Calculations on Ba2Bi2O5 (P21/c) with HSE06 yield a formation energy of -1.90 eV per atom. With r2SCAN, we obtain for rhombohedral Al<sub>7</sub>KSi<sub>2</sub>F<sub>30</sub> (#166) a formation energy of -3.70 eV per atom. Calculations on rhombohedral Hf<sub>8</sub>ScY<sub>11</sub>Rb<sub>4</sub>O<sub>36</sub> (#166) with r2SCAN+rVV10 yield a formation energy of -3.65 eV per atom. With r2SCAN, we obtain for tetragonal Nb<sub>2</sub>Hf<sub>2</sub>Si<sub>4</sub>Sb<sub>2</sub>TeS (#99) a formation energy of -0.70 eV per atom.